Simulation summary

orthorhombic Mg2CdZnO4 [Amm2, no. 38], (010) facet, 12.0 Å thick layer / DFT (r2SCAN) / ionization potential (IP) 5.63 eV
monoclinic MoTe2 [P21/m, no. 11], point defect Sb_Te (site 2 of 4), 6.25% Sb doping / PBE+D3(BJ) / density of electronic states g(E) within roughly 0.4 eV on either side of the Fermi level 0.363 states/eV per atom
rhombohedral Sc2InGaO6 [R3, no. 146] / hybrid DFT (HSE06) (remark: doubtful: it includes the strain energy of another functional's geometry) / E_mix (ref. ScInO3 and ScGaO3, both R32) -1.068 meV/atom
GeSiO4 [P-421m], (100) surface, 4.3 Å film / revPBE+D3(BJ) / ionization potential (IP) 8.52 eV
orthorhombic TiTa [Cmmm, no. 65], (010) facet, 6.9 Å thick layer / DFT (PBEsol) / mean nearest-neighbour (NN) spacing 2.717 Å / film thickness (nucleus to nucleus) 4.398 Å / minimum interatomic distance 2.708 Å
tetragonal CoNi3 [I4/mmm, no. 139] / MEAM (force field) (remark: without LO-TO splitting) / highest optical phonon frequency at Γ 318 cm^-1
orthorhombic TaW [Cmmm, no. 65], (100) facet, 4.8 Å thick layer / DFT (PBE) / work function 3.72 eV
hexagonal YC6 [P63/mmc, no. 194], neutral point defect V_C, supercell size: 42 atoms / DFT (PBEsol) / mean radial displacement of the defect's first coordination shell (positive outward) 0.055 Å / largest atomic shift in the host crystal 1.017 Å